{"formula": "VNO2Cl6", "sg": "Cmmm", "xc": "HSE06+D3", "calculated direct band gap [eV]": 1.791}
{"formula": "LaZrNO2", "sg": "Pmma, orthorhombic", "xc": "r²SCAN", "unit-cell edge length a [Å]": 5.995, "b lattice parameter [Å]": 3.989, "length of lattice vector c [Å]": 6.041, "mass per unit volume [g cm⁻³]": 6.349, "avg. NN distance rNN [Å]": 2.157, "closest interatomic contact involving zirconium [Å]": 2.058}
{"formula": "Ti2Nb4Mo8AlAg", "sg": "C2/m, monoclinic", "xc": "r²SCAN", "density of electronic states g(E) within roughly 0.4 eV on either side of the Fermi level [states/eV per atom]": 0.944}
{"formula": "Co5Al3", "sg": "P3m1", "case": "on the lattice of Cu5Al3", "xc": "GGA-PBEsol", "magnetic moment per atom [μ_B/atom]": 0.83}